DFT results

* monoclinic Ta2Ni7 [C2/m, no. 12]: DFT (r2SCAN) elastic constant (C46) 11.1 GPa